First-principles data

We ran DFT-r2SCAN on Li15MgCd4 (P4/mmm) and found that its μ_0M_s is 0.032 T and its spin polarization at E$_F$ is 24 %.
When BaCu(SeO$_3$)$_2$ (Pmn2$_1$) is calculated with DFT-r2SCAN, the μ_0M_s is 0.074 T.
When La$_2$MnAu$_3$Ge$_4$ (P$\bar{4}$m2) is calculated with DFT-r2SCAN, the μ_0M_s is 0.24 T and the spin polarization at E$_F$ is 11 %.
When TlCu(CO$_3$)(OH) (P6$_3$/m) is calculated with r2SCAN+U+rVV10, the μ_0M_s is 0.12 T.
As measured, Fe3Co (phase not stated) has a saturation magnetisation of 2.504 T (298 K). When Fe$_3$Co (Imma) is calculated with DFT-r2SCAN, the μ_0M_s is 2.49 T and the spin polarization at E$_F$ is -21 %.
We ran r2SCAN+U+rVV10 on CsMnGe$_2$Br$_8$ (P$\bar{1}$) and found that its μ_0M_s is 0.12 T.
When Cu$_2$PO$_4$ (P$\bar{1}$) is calculated with DFT-r2SCAN, the μ_0M_s is 0.009 T and the spin polarization at E$_F$ is -60 %.
We ran r2SCAN+rVV10 on La$_3$AsPO (P2$_1$/m) and found that its μ_0M_s is 0.015 T and its spin polarization at E$_F$ is -32 %.
When CrMnCoGe (F$\bar{4}$3m) is calculated with DFT-r2SCAN, the μ_0M_s is 0.46 T and the spin polarization at E$_F$ is 100 %.
We ran DFT-r2SCAN on Sc$_6$CBi$_2$ (Fm$\bar{3}$m) and found that its μ_0M_s is 0.27 T and its spin polarization at E$_F$ is -21 %.
When La$_2$MnCuAs$_2$O$_2$ (P$\bar{4}$m2) is calculated with DFT-r2SCAN, the μ_0M_s is 0.31 T and the spin polarization at E$_F$ is 100 %.
We ran r2SCAN+U on Na$_2$FeH$_2$F$_8$ (C2/m) and found that its μ_0M_s is 0.33 T.
When Sr$_2$PaNpS$_6$ (P2$_1$/c) is calculated with r2SCAN+rVV10, the μ_0M_s is 0.18 T.
We ran DFT-r2SCAN on Mn$_2$TaGa (P4/mmm) and found that its μ_0M_s is 0.85 T and its spin polarization at E$_F$ is 42 %.
We ran r2SCAN+U on Mn5(HAsO4)2(AsO4)2·10H2O (P-1) and found that its μ_0M_s is 0.10 T.
We ran DFT-r2SCAN on Ta12NbO33 (C2) and found that its μ_0M_s is 0.018 T and its spin polarization at E$_F$ is -69 %.
We ran DFT-r2SCAN on Zn$_2$RhO$_4$ (P4$_1$22) and found that its μ_0M_s is 0.15 T and its spin polarization at E$_F$ is -100 %.
We ran r2SCAN+rVV10 on Rb$_3$PaPu$_2$Se$_6$ (C2/m) and found that its μ_0M_s is 0.37 T and its spin polarization at E$_F$ is 100 %.
We ran DFT-r2SCAN on Ni$_2$Rh (P2$_1$/m) and found that its μ_0M_s is 0.80 T and its spin polarization at E$_F$ is -51 %.
When BaYNiO$_4$ (I4mm) is calculated with r2SCAN+U, the μ_0M_s is 0.13 T and the spin polarization at E$_F$ is 100 %.
We ran r2SCAN+U on Tl3UF7 (Cm) and found that its μ_0M_s is 0.10 T.
When Na$_3$Mn$_2$InSe$_6$ (C2/m) is calculated with DFT-r2SCAN, the μ_0M_s is 0.35 T and the spin polarization at E$_F$ is 100 %.
When FePtCu$_2$ (I4/mmm) is calculated with DFT-r2SCAN, the μ_0M_s is 0.81 T and the spin polarization at E$_F$ is -28 %.
When C$_2$H$_8$CuMoN$_2$O$_4$ (P2$_1$/c) is calculated with r2SCAN+rVV10, the μ_0M_s is 0.071 T.